First-principles data

* Hf2VS3Se3 (space group P1, #1), Vac_Se (q = 0) (site 2 of 3), 36-atom cell, μi = μi(pure element): SevenNet-l3i5 (machine-learned potential) (remark: doubtful: it includes the strain energy of another functional's geometry) ΔEf 0.7 eV
* SrPd3Si (space group P4/nmm, #129), V_Pd (q = 0) (9-fold site), 40-atom cell, μi = μi(pure element): PET-OMAD-S (machine-learned potential) ΔEf 1.3 eV
* LaNiAgSi2 (space group P4/nmm), neutral Ag vacancy, 30-atom cell, from the pure elements: r²SCAN ΔEf 1.5 eV
* Ba2Pd3In (space group R-3m), neutral Pd-on-In antisite, 24-atom cell, from the pure elements: DFT-LDA (remark: doubtful: it includes the strain energy of another functional's geometry) ΔEf 0.0 eV
* K3NiO2 (space group P4_12_12, #92), V_K (q = 0) (4-fold site), 24-atom cell, μi = μi(pure element): vdW-DF-C09 (remark: doubtful: it includes the strain energy of another functional's geometry) ΔEf 1.1 eV
* MoRh2Cu (space group I4/mmm, #139), V_Mo (q = 0), 32-atom cell, μi = μi(pure element): GGA-PBEsol ΔEf 3.1 eV
* In3Se2 (space group Fdd2), neutral Se interstitial, 30-atom cell, In-rich: N12 (remark: doubtful: it includes the strain energy of another functional's geometry) ΔEf 1.0 eV
* Hf3Pt2NiAl3 (space group P31m, #157), Ni_Pt (q = 0), 27-atom cell, μi = μi(pure element): r²SCAN ΔEf 1.4 eV
* In3Al2AsSb4 (space group Imm2), neutral Sb vacancy (site 3 of 4), 30-atom cell, from the pure elements: DFT-LDA (remark: doubtful: it includes the strain energy of another functional's geometry) ΔEf 3.8 eV
* Heusler HfCu2Al (space group Fm-3m), neutral Cu-on-Al antisite, 32-atom cell, from the pure elements: HSE (remark: doubtful: it includes the strain energy of another functional's geometry) ΔEf 0.7 eV
* ScPtIn2 (space group C2/m), neutral Pt-on-In antisite (4-fold site), 32-atom cell, from the pure elements: WC (remark: doubtful: it includes the strain energy of another functional's geometry) ΔEf -0.5 eV
* Co6Ni3Cu (space group Amm2, #38), V_Co (q = 0) (next to 7 Co, 1 Cu and 4 Ni), 30-atom cell, μi = μi(pure element): BEEF-vdW (remark: doubtful: it includes the strain energy of another functional's geometry) ΔEf 1.4 eV
* SrLa2Ag2Al7 (space group C2/m, #12), V_Ag (q = 0), 36-atom cell, μi = μi(pure element): HSE (remark: doubtful: it includes the strain energy of another functional's geometry) ΔEf 1.1 eV
* Pt3NiCu4 (space group Amm2, #38), Pt_Cu (q = 0) (next to 7 Cu and 5 Pt), 32-atom cell, μi = μi(pure element): GGA-PBEsol ΔEf 0.3 eV
* Pd2AgB (space group R3m), neutral Ag vacancy, 28-atom cell, from the pure elements: r²SCAN ΔEf 1.2 eV
* MnFe6Ga6 (space group Immm, #71), V_Ga (q = 0) (6-fold site), 26-atom cell, μi = μi(pure element): PET-OMat-S (machine-learned potential) ΔEf 1.6 eV